Sc12V8C19 in P2/m / r²SCAN / shear modulus G: 134 GPa / Young's modulus: 326 GPa
monoclinic Ta$_{8}$N$_{13}$ in C2/m / r²SCAN / crystal elongation from the Wulff construction: 1.12 / particle flatness (Wulff model): 1.16 / area fraction of the dominant facet family in the Wulff shape: 47 % / 5 nm particle formation energy: -1.112 eV/atom / ECS sphericity: 0.88
hexagonal Au$_{3}$CuY$_{3}$NaSi$_{4}$(11$\bar{2}$2) slab in P6$_{3}$/mmc / GGA-PBEsol / surface energy per unit area: 1.2 J/m²
orthorhombic Sn$_{4}$AuIr$_{3}$(0 1 0) slab in Pmn2$_{1}$, slab: large / BEEF-vdW, on RPBE's structures / H adsorption energy (BEEF-vdW): -0.02 eV / S adsorption energy (BEEF-vdW): -0.16 eV / difference in adsorption energies ΔE$_{ads}$(H) − ΔE$_{ads}$(S) at the BEEF-vdW level: 0.14 eV
monoclinic Pt$_{7}$OsRu$_{8}$VSc$_{15}$ in Cm, element: V / r2SCAN, harmonic / r2SCAN rms vibrational amplitude of V per Cartesian direction at 298 K: 0.075 Å
orthorhombic Bi$_{7}$PdZr$_{3}$ in Pnma / r²SCAN (remark: with spin-orbit coupling) / formation energy ΔE$_{cp}$ relative to the most competing phases: 40 meV/atom
trigonal Os$_{2}$Re$_{2}$ZrY in P3m1 / r²SCAN / density ρ: 14.65 g/cm3 / formation energy ΔE$_{cp}$ relative to the most competing phases: 24 meV/atom / E$_{coh}$: 7.21 eV/atom / N(E$_{F}$): 0.92 per eV per atom
orthorhombic EuLiAs in Pnma / r²SCAN / volume: 22 Å³/atom